DFT results

In vacancy decorated with 2 H atoms near the amorphous HfO2/amorphous In2O3 interface (0.8 Å into the amorphous In2O3 from interface 1) was studied in HSE06 hybrid DFT (remark: one site in one model; includes a wider rearrangement of the stack; not checked against measurements), where its binding energy (positive if bound) relative to 2 separate atoms of interstitial H 4.9 Å into the amorphous In2O3, Fermi level at the VBM of amorphous In2O3 equals -1.01 eV and its energy gained by binding 2 separate interstitial H atoms from 4.9 Å into a-In2O3 (positive if bound), EF at the middle of the a-In2O3 band gap equals -0.95 eV.